With r2SCAN on HSE06 geometries, we obtain for Ga_Ge in argutite (germanium oxide) (charge 0, spin 1/2, about Cs symmetry, nucleus: Ge with 6 O at 1.83 to 1.97 Å, 1.97 Å from the atom with the most spin) (remark: the isotropic part lacks core polarization) an a_iso(⁷³Ge) of 7.16 MHz and a ⁷³Ge axial hyperfine parameter b (defined by A∥ = a + 2b) of 0.21 MHz.

With HSE06 ΔSCF on r2SCAN geometries, we obtain for an O atom (neighbours Ga at 1.96 Å (which has 4 O), In at 2.07 Å (5 O), In at 2.08 Å (5 O); 3.62 Å from the defect) at interstitial H (charge -1; as H on metal; nearest metals Ga at 1.7 Å, In at 2.3 Å, Ga at 2.9 Å, Ga at 3.2 Å and In at 3.3 Å) in a-In-Ga-O (cation ratio In:Ga = 3:1) (remark: not checked against measurements; a learned potential made the glass; usually not the lowest form at this charge; without the cell's charged background, about 0.2 eV higher per unit of positive charge) a XPS chemical shift ΔE_b of the O 1s level relative to its mean in the defect-free film of -0.62 eV.

With G0W0@ωB97X-D3(BJ)//ωB97X-D3(BJ), we obtain for gaseous SnCl3(NEt2) (name: trichloro(diethylamido)tin) (remark: not checked against measurements) a negative of the energy of occupied level 2 relative to vacuum, counted from the highest, degenerate levels grouped of 11.6 eV, a negative of the energy of occupied level 3 relative to vacuum, counted from the highest, degenerate levels grouped of 11.8 eV, a negative of the energy of occupied level 4 relative to vacuum, counted from the highest, degenerate levels grouped of 12.2 eV, a negative of the energy of occupied level 5 relative to vacuum, counted from the highest, degenerate levels grouped of 12.7 eV, a negative of the energy of occupied level 6 relative to vacuum, counted from the highest, degenerate levels grouped of 13.0 eV and a negative of the energy of occupied level 7 relative to vacuum, counted from the highest, degenerate levels grouped of 13.1 eV.

With LAK on r2SCAN geometries, we obtain for an O atom (neighbours Zn at 1.93 Å (which has 4 O), Zn at 1.98 Å (4 O), Zn at 1.99 Å (3 O), Zn at 2.23 Å (4 O); 3.94 Å from the defect) at an O vacancy (charge +2; the missing O was bonded to 4 Zn; nearest metals Zn at 2.0 Å, Zn at 2.2 Å, Zn at 2.6 Å, Zn at 2.9 Å and Zn at 3.3 Å) in amorphous Ga-Zn oxide (Ga:Zn = 1:5) (remark: such values missed their lab check; a learned potential made the glass) a ¹⁷O quadrupolar coupling constant C_Q of -2.06 MHz and a η (EFG) of 0.59.

Calculations on the Li_Ga-Fe_Ga complex in gallium(III) nitride (GaN) (charge 0, spin 5/2, about C1 symmetry, nucleus: Ga with 4 N at 1.93 to 1.96 Å, 3.2 Å from the atom with the most spin) with PBEsol on HSE06 geometries (remark: the ground state is unsure; may be spin-contaminated; not a gapped ground state in this method; the isotropic part lacks core polarization) yield an A_iso(⁶⁹Ga) of 17.0 MHz and a dipolar hyperfine coupling T(⁶⁹Ga) (A∥ = A_iso + 2T) of 2.45 MHz.

With optB86b-vdW on r2SCAN geometries, we obtain for vacancy-assisted K migration in vanadium aluminum carbide (V2AlC) (space group P6_3/mmc) (on the Al sublattice, in a pair with one Al vacancy) (remark: not checked against measurements; activation energies built on it missed their lab check) a migration energy in the (001) plane of 1.14 eV and an energy of the highest solute–vacancy exchange transition state above the lowest-energy solute–vacancy pair of 1.14 eV.

Calculations on the band of the C-H stretch of CH3 bonded to two Mo and Pt (the 3rd highest in wavenumber of 3 such; one mode per cell) at the reacting site after the step Pt(MeCp)Me3 → Pt(MeCp)Me2* + Me* on uncovered (110) face of molybdenum (1.1 nm² surface cell) with rev-vdW-DF2 (remark: other bonds also changed, which the equation doesn't show; the product may have lower forms) yield a mean length of the bonds involved in the stretch of 1.171 Å.

With DFT-r2SCAN, we obtain for CdTe (F-43m) with P on 3.12% of the Te sites (4.5×10²⁰ cm⁻³) (periodic array of neutral dopants, at the undoped r2SCAN+rVV10 lattice, no spin-orbit coupling) (remark: the same calculation in HSE06 missed its lab check) a calculated band gap change of the undoped host at the same hole concentration in a jellium background of 0.014 eV, an increase in the optical gap ΔE_g,opt (undoped host, equal hole density in jellium) of 0.261 eV, a hole optical effective mass (undoped host, same hole concentration, jellium background) of 0.617 m_0 and an unscreened plasma energy of the pristine host with as many holes and a uniform compensating background charge of 1.00 eV.

With ωB97X-D3(BJ), we obtain for the gas-phase protolysis Pt(CH3O)(CH3)2Cp + CH3OH → Pt(CH3O)2(CH3)Cp + CH4 an activation entropy at 298 K and 1 bar relative to the separated reactants on the singlet surface of -166.1 J/(mol K) and a vibrational zero-point component of Δ‡H on the singlet PES referenced to the separated reactants of -8.8 kJ mol⁻¹.

Calculations on the 2-electron reduction of aqueous [GeF3(OH)2]⁻ to [GeF3]⁻ with uptake of 2 H⁺ and loss of 2 H2O with ωB97M-V/SMD//B3LYP-D4 with no outer waters (remark: this method missed its lab check; the method's mean absolute error on like measurements is 0.49 V) yield a standard reduction potential vs. SHE of -0.05 V.

With DD-PBE0 on HSE06 geometries, we obtain for the H_i-W_Hf complex in m-hafnium dioxide (charge 0, spin 1/2, about C1 symmetry, nucleus: W with 1 H at 1.64 Å and 7 O at 2.01 to 2.23 Å, part of the defect and with the most spin) (remark: transition-metal guests' couplings missed their lab check; the orbital term is left out, and may be large; the isotropic part lacks core polarization) an axial hyperfine parameter b for ¹⁸³W (with A∥ = a + 2b) of -32.8 MHz.

Calculations on Mg/Nb co-doped tetragonal HfO2 (P42/nmc) with 6.25% Mg and 12.5% Nb on the cation sites (zero stress, one Hf26Nb4Mg2O64 special quasirandom structure (SQS)) with DFT-PBEsol (remark: not checked against measurements; the tetragonal cell is distorted, and is tetragonal only on average; the cell is held, and may deform if free) yield an ε_∞ (mean) of 5.31.